{"compound": "sapphire (alumina)", "system": "Mg-for-Al substitution complexed with a Hf-for-Al substitution, charge +1, spin 1/2, about C1 symmetry, nucleus: O with 3 Al at 1.84 to 2.02 Å and 1 Mg at 2.36 Å, with the most spin", "method": "HSE", "p-orbital spin population in the atom's PAW sphere [electrons]": 0.507}
{"compound": "monoclinic HfO2", "space_group": "P21/c", "system": "In on Hf's site next to Ti on Hf's site, charge 0, spin 1/2, about C1 symmetry, nucleus: O with 1 Ti at 2.05 Å, 1 Hf at 2.21 Å and 1 In at 2.34 Å, with the most spin", "method": "HSE", "remark": "a lower, rearranged state exists", "p-orbital spin population in the atom's PAW sphere [electrons]": 0.683}
{"compound": "HfZrO4", "space_group": "Pc", "system": "La on Hf's site next to W on Hf's site, polar orthorhombic phase, Hf and Zr in alternate (001) planes, charge -2, spin 3/2, about C1 symmetry, nucleus: O with 1 W at 2.08 Å, 2 Zr at 2.10 to 2.14 Å and 1 La at 2.29 Å, 2.08 Å from the atom with the most spin", "method": "HSE", "p-orbital spin population in the atom's PAW sphere [electrons]": 0.013}
{"compound": "α-quartz SiO2", "space_group": "P3221", "system": "C on Si's site next to Zr on Si's site, charge +1, spin 1/2, about C1 symmetry, nucleus: O with 2 Si at 1.60 to 1.63 Å, 2.52 Å from the atom with the most spin", "method": "HSE", "p-orbital spin population in the atom's PAW sphere [electrons]": 0.056}
{"compound": "β-gallium oxide", "space_group": "C2/m", "system": "Ti-for-Ga substitution complexed with a Be-for-Ga substitution, charge +1, spin 1/2, on the Ga site with 4 O at a mean 1.84 Å and the Ga site with 6 O at a mean 2.00 Å, about Cs symmetry, nucleus: Be with 4 O at 1.59 to 1.92 Å, part of the defect, 1.92 Å from the atom with the most spin", "method": "HSE", "p-orbital spin population in the atom's PAW sphere [electrons]": -0.005}
{"compound": "hafnon (hafnium silicate)", "system": "Ti-for-Hf substitution, charge -2, spin 1, about Cs symmetry, nucleus: O with 1 Si at 1.60 Å, 1 Hf at 2.15 Å and 1 Ti at 2.19 Å, 2.19 Å from the atom with the most spin, mean of 2 alike", "method": "HSE", "p-orbital spin population in the atom's PAW sphere [electrons]": -0.001}
{"compound": "rutile germanium dioxide", "space_group": "P42/mnm", "system": "Pd-for-Ge substitution, charge -1, spin 1/2, about C2h symmetry, nucleus: O with 2 Ge at 1.84 to 1.87 Å and 1 Pd at 1.97 Å, 1.97 Å from the atom with the most spin, mean of 2 alike", "method": "HSE", "p-orbital spin population in the atom's PAW sphere [electrons]": 0.007}